DFT results

optB88-vdW gives orthorhombic IrNi5 [Amm2, orthorhombic] (remark: doubtful: it includes the strain energy of another functional's geometry) a formation energy of 0.05 eV/atom.